Calculated properties

| Crystal | Space group | System | Method | Remark | Result | experiment |
|---|---|---|---|---|---|---|
| Zr3TiSe8 | P-43m | - | LAK | doubtful | directional harmonic mean hole mass ⟨1/mh*⟩⁻¹ 0.600 mₑ | - |
| C3H20N4S10 | Fmm2, orthorhombic | - | MACE-MPA-0+D3(BJ) (machine-learned potential) | without LO-TO splitting | ω_max(Γ) 3142 cm-1 | - |
| KYHfTiO6 | F-43m, cubic | - | PBE0 | - | calculated Eg (direct) 4.519 eV | - |
| TaSiC2 | R3m | - | r²SCAN+rVV10 | - | ρ_calc 7.622 g/cm3; average nearest-neighbor distance 1.778 Å; cell parameter a 3.165 Å; c 17.55 Å; average Ta-site bond length (3 nearest neighbors) 2.064 Å | - |
| CH7N7O4 | Pc | - | HISS | - | calculated bandgap energy 4.4 eV | - |
| Ni2CoSn | F-43m | - | r2SCAN | - | density of states within about 0.2 eV of the Fermi energy 0.844 states/eV per atom; average Fermi velocity 4.061 10⁵ m/s; near-EF spin polarization -50.43 %; largest local magnetic moment (spin contribution) 1.676 μ_B | - |
| Pd6Co | C2/m | on the lattice of Pd6Pt | r2SCAN | - | average nearest-neighbor distance 2.721 Å; average Co-site bond length (12 nearest neighbors) 2.745 Å | - |
| Ni2AgS4 | P2/m | -2.4% biaxial strain in the (001) plane, other dimensions held | HSE06 | - | density of states within about 0.4 eV of the Fermi energy 0.110 states/eV per atom | - |
| Nb2AlGa | P2/c, monoclinic | - | OFR2 | doubtful: it includes the strain energy of another functional's geometry | ΔHf -0.3 eV per atom | - |
| POCl3 | Pmn21 | - | HSE06+D3 | - | cell parameter a 9.663 Å; b-axis lattice constant 5.903 Å; c 5.228 Å; ρ_calc 1.708 g/cm3; average nearest-neighbor distance 1.769 Å | - |
| BaPd2O4 | P2_1/m, monoclinic | - | HSE06 | - | calculated Eg (direct) 2.331 eV | - |
| Zr5TiGa2C2 | Amm2, orthorhombic | - | SCAN+rVV10 | - | ΔHf -0.8 eV per atom | - |
| MgCuCl3 | R-3, rhombohedral | - | B3LYP | - | calculated Eg (direct) 4.772 eV | - |
| Pt2Mo-type VNi2 | - | - | MS-PBEl | - | density of states within about 0.2 eV of the Fermi energy 0.827 states/eV per atom; average Fermi velocity 3.574 10⁵ m/s | - |
| TiRh | P4/mmm | - | r2SCAN | - | density of states within about 0.2 eV of the Fermi energy 1.151 states/eV per atom; average Fermi velocity 3.662 10⁵ m/s; isotropic shear modulus μ (Hill approximation) 53.29 GPa; Young's modulus E in the Hill approximation 147.1 GPa; stiffness matrix element C11 299.0 GPa; stiffness matrix element C12 142.5 GPa | - |
| P2Se3 | P-3m1, trigonal | - | PBEsol+D3(BJ) | - | bulk modulus B 61 GPa | - |
| NbPt3 | P21/m | at 10 GPa | LDA | - | density of states within about 0.4 eV of the Fermi energy 0.515 states/eV per atom | - |
| WCl3Br | C2/m | at 2 GPa | HSE06+D3 | - | average volume per atom 23 Å³ per atom | - |
| Fr3RbCu4 | Pmmm, orthorhombic | - | HSE06 | - | calculated bandgap energy 0.0 eV | - |
| VNb3C2N2 | P3m1, trigonal | - | r2SCAN | - | ρ_calc 7.442 g/cm3; average nearest-neighbor distance 2.184 Å; cell parameter a 2.958 Å; c 11.24 Å; average V-site bond length (6 nearest neighbors) 2.142 Å | - |
| Pt3Pd2Cu | P-3m1, trigonal | pressurized to 3 GPa | vdW-DF-C09 | - | density of states within about 0.2 eV of the Fermi energy 1.510 states/eV per atom | - |
| GaIn3AlN5 | R3m, rhombohedral | uniaxial [11-20] strain of -1.5% | HSE06 | - | calculated Eg (direct) 1.104 eV; total energy per atom referenced to zero strain 1.936 meV/atom; uniaxial normal stress (compression negative) -3.065 GPa | - |
| tetragonal CHN | I4mm, tetragonal | pressurized to 2 GPa | HSE06+D3 | - | calculated bandgap energy 8.0 eV | - |
| Cd2V3O8 | C2/m, monoclinic | - | PET-OMat-S (machine-learned potential) | without LO-TO splitting | ω_max(Γ) 676 cm-1 | - |
| InAt | Fm-3m, cubic | - | r2SCAN | - | calculated bandgap energy 1.0 eV | - |
| cubic perovskite SrNbO3 | Pm-3m | at 15 GPa | r2SCAN | - | cell parameter a 3.947 Å; ρ_calc 6.170 g/cm3; average nearest-neighbor distance 2.137 Å; distance from oxygen to the closest atom in its first coordination shell 1.974 Å; maximum first-shell O–neighbour separation r_max 1.974 Å; relative volume variation -6.606 % | SrNbO3 (cubic perovskite, Pm-3m) at ambient pressure: a = 4.023 Å |
| FePdSb | P4/nmm, tetragonal | ferromagnetic alignment | PBEsol | - | cell parameter a 3.892 Å; c 6.457 Å; ρ_calc 9.643 g/cm3; average nearest-neighbor distance 2.694 Å | - |
| MnFe2Co4Pt2 | P3m1 | -2% biaxial strain in the (0001) plane | HISS | doubtful: the cells may be in different spin or electronic states, so their differences needn't come from the stated change | total magnetic moment per atom 2.0 Bohr magnetons per atom | - |
| CoN2 | P2_1/c, monoclinic | in the IrN2 lattice | BLYP | - | total magnetic moment per atom 0.2 Bohr magnetons per atom | - |
| MnSTe | P-6m2, hexagonal | - | PBEsol | not the ground state; doubtful: it includes the strain energy of another functional's geometry | ΔHf -0.2 eV per atom | - |
| Co4PtRh3 | R3m | on the lattice of Co4PtMn3 | PBEsol | - | average nearest-neighbor distance 2.407 Å; average Rh-site bond length (12 nearest neighbors) 2.540 Å | - |
| MgTaCoAu | P4mm, tetragonal | in the MgTaPtAu lattice | r2SCAN | - | average nearest-neighbor distance 2.699 Å; average Co-site bond length (12 nearest neighbors) 2.751 Å | - |